amorphous SiO2 surface at a coverage of 4.1 OH per nm², C atom (in a molecule with no bond to the surface; bonded to 3 H and C) of intact adsorbed MeCHO, coverage 0.69 per nm² / r²SCAN on r²SCAN+rVV10 geometries (remark: one small patch, and a learned potential made the glass; the surface is metastable, as it has a lower form; at best metastable, as a reacted form is lower) / Bader charge on C in the ground state -0.02 e / Bader charge on core-ionised C, counting the hole's positive charge -1.18 e / number of electrons gained by the adsorbate on core-hole formation from Bader analysis, which overestimates the charge transfer 0.07
interstitial hydrogen in low-density amorphous InGaZnO4 (4.75 g/cm³), 168-atom sample no. 4, Fermi level at the conduction band minimum, against ½H2 / DD-PBE0 (remark: a learned potential made the glass; not checked against measurements) / formation energy of the energetically most favourable site, charge +1 -0.41 eV / minimum formation energy across sites in the -1 charge state, excluding non-hydride configurations at -1 -0.76 eV / formation energy of a hydroxyl with two nearby trapped electrons at the most stable site in charge state -1 -1.11 eV